Within PET-OMat-S (machine-learned potential), PtPd2Ni5Si8 (Pm) is found to have a K0 of 159 GPa.
Cs2NaAlCl6 (Fm-3m) was studied in GGA-PBEsol, where its density equals 3.301 g cm⁻³, its average distance from each atom to its closest neighbor equals 2.634 Å, its lattice parameter along the a axis equals 10.21 Å and its mean Al-site bond distance (CN = 6) equals 2.334 Å.